{"compound": "ordered Sn₀.₅Ge₀.₅Se", "space_group": "P2₁/m", "method": "r²SCAN+rVV10", "V/N [Å³ per atom]": 25.5}
{"compound": "FeTaB", "space_group": "Cmcm", "system": "under 8 GPa pressure", "method": "r²SCAN+rVV10", "V/N [Å³ per atom]": 11.0}